cubic Na₃GaF₆ (space group #225) by PET-OMat-S (machine-learned potential) -> volume per atom 13.8 A^3/atom
orthorhombic SnMgO₂ (space group #74), +2% biaxial strain in the (001) plane by vdW-DF-C09 -> volume per atom 16.7 A^3/atom